DFT results

[PET-MAD-S 1.6 (machine-learned potential)] Mg2Cd4S3Se3 (P3m1) (remark: without LO-TO splitting): highest zone-center phonon = 371 cm⁻¹